Hf3Sn (Pm-3m)
functional: SCAN
N(E) within ~0.2 eV of EF: 0.883 states/eV per atom
⟨vF⟩: 3.410 10⁵ m/s